{"formula": "TaNb2P3", "sg": "Cm", "case": "-3% uniaxial strain along [010]", "xc": "GGA-PBEsol", "theoretical energy band gap [eV]": 0.0}
{"formula": "Li4InVO6", "sg": "Cm", "xc": "GGA-PBEsol", "theoretical energy band gap [eV]": 2.6}